Calculations on ZnCdAsI (R3m) ((0001) biaxial strain, ε = -3%) with PBEsol yield a perpendicular strain ε_⊥ along the (0001) normal of 2.192 %.
Calculations on Mo2SSeTe2 (P3m1) ((0001) biaxial strain, ε = +1.5%) with PBE+D3(BJ) yield a perpendicular strain ε_⊥ along the (0001) normal of -0.612 %.
Calculations on Pb4SSe2Te (R3m) (-0.5% biaxial strain in the (0001) plane) with PBE yield a perpendicular strain ε_⊥ along the (0001) normal of 0.505 %.
With PBE+D3(BJ), we obtain for SbVS4 (P3m1) ((0001) biaxial strain, ε = -2%) a perpendicular strain ε_⊥ along the (0001) normal of 1.283 %.
Calculations on CdCl2-type NiCl2 (R-3m) (+1% biaxial strain in the (0001) plane) with rev-vdW-DF2 yield a perpendicular strain ε_⊥ along the (0001) normal of -0.693 %.
Calculations on TaAs (P-6m2) ((0001) biaxial strain, ε = -3%) with PBE yield a perpendicular strain ε_⊥ along the (0001) normal of 2.515 %.
With PBE, we obtain for Li2TaNbO6 (R3) (+2.4% biaxial strain in the (0001) plane) a perpendicular strain ε_⊥ along the (0001) normal of -1.254 %.
Calculations on MoNbSe3Te (P3m1) ((0001) biaxial strain, ε = +0.8%) with PBE+D3(BJ) yield a perpendicular strain ε_⊥ along the (0001) normal of -0.339 %.
Calculations on SnSiGe2 (R3m) ((0001) biaxial strain, ε = +1%) with PBE yield a perpendicular strain ε_⊥ along the (0001) normal of -0.395 %.
With PBE+D3(BJ), we obtain for alpha-PtO2 (P-3m1) ((0001) biaxial strain, ε = +1.2%) a perpendicular strain ε_⊥ along the (0001) normal of -1.456 %.
With r2SCAN, we obtain for NiCuSe2 (P3m1) ((0001) biaxial strain, ε = -2%) a perpendicular strain ε_⊥ along the (0001) normal of 1.690 %.
Calculations on GeSc4Te7 (P-3m1) ((0001) biaxial strain, ε = +0.8%) with rev-vdW-DF2 yield a perpendicular strain ε_⊥ along the (0001) normal of -0.503 %.